Computed values

According to r2SCAN+rVV10, a surface O atom (bonded to 3 Cu, and to Al of the adsorbate; 0.4 Å below the adsorbate-free surface's top heavy atom) beside reacted AlEt3 (split into C4H10Al (on Cu and O) and C2H5O (with O from the slab, with no bond to the surface)) on bare (111) face of Cu$_{2}$O (coverage 0.81 per nm²) (remark: another termination may be more stable; the surface is metastable, as it has a lower form; other products may be lower) has a shortest O–Cu bond of 1.85 Å, a length of the longest oxygen–copper bond of 1.97 Å and an O(surface)-Al(adsorbate) bond distance of 1.80 Å.